First-principles data

At the r2SCAN+rVV10 level, BiSbS3 (R3m, #160) (remark: doubtful: it includes the strain energy of another functional's geometry) shows a formation enthalpy of -0.4 eV atom⁻¹.

According to r2SCAN, In2AlGaO6 (R3) has a formation enthalpy of -2.2 eV atom⁻¹.